DFT results

cubic Mg2Ge was studied in HSE06, where its calculated smallest direct gap equals 1.772 eV. When Mg2Ge (Fm-3m) is measured, the smallest direct gap is 1.6 eV (fluorite, Γ15 to Γ1 transition, from optical spectra).

A sheet of BiSbSe2Te was studied in PBE, where its ionization energy equals 5.65 eV.